Calculated properties

When TeO2 (space group Fdd2) is calculated with HSE06+BSE, the excitation energy of the lowest-lying bright excitonic state is 4.567 eV and the refractive index n at 589 nm with electron-hole interaction is 2.320. Experimentally, TeO2 (P41212) has a refractive index of 2.26 (at 633 nm).

We ran HSE06+BSE on gurimite (barium orthovanadate) (+1.5% axial strain along [1-100] at fixed cross-section) (remark: doubtful: the result may have an error that comes from the set-up or the analysis) and found that its excitation energy of the lowest-lying bright excitonic state is 3.983 eV.

When orthorhombic tantalum(V) oxide (space group Cmmm, orthorhombic) (shear strain of +5.4% between the [100] and [010] directions) is calculated with HSE06+BSE, the excitation energy of the lowest-lying bright excitonic state is 4.039 eV and the refractive index n at 589 nm with electron-hole interaction is 2.322. As measured, unstrained Ta2O5 (phase not stated) has a refractive index of 2.24 (single crystal, at 514.5 nm).

We ran G0W0+BSE on orthorhombic antimony(III) fluoride (space group Ama2, orthorhombic) (pressure: 1 GPa) (remark: doubtful: the step to a band edge, which was taken from another method's bands, may not hold here) and found that its excitation energy of the lowest-lying bright excitonic state is 5.996 eV.